Computed values

Crystal, Functional, Result
C-doped Cu Σ19(331) grain boundary (interstitial site 2), r2SCAN meta-GGA, excess volume 0.426 angstrom; specific resistance 0.636 fΩ m²
"P in a void of the film (site 2, with 1 Ni and 6 Si as neighbours) at a contact of amorphous Ni0.50Si0.50 on Si, sample 3", HSE06 + spin-orbit coupling, segregation energy relative to the bulk -0.35 eV; change in n-type Schottky barrier height -0.286 eV